Crystal	Symmetry	System	Method	Result
SnSi4C5	R3m	(0001) plane strained biaxially by -1%	SevenNet-l3i5 (machine-learned potential)	atomic volume 11 Å³ per atom
W2SeTe3	P3m1	-	DFT (PBEsol)	calculated energy band gap 0.7 eV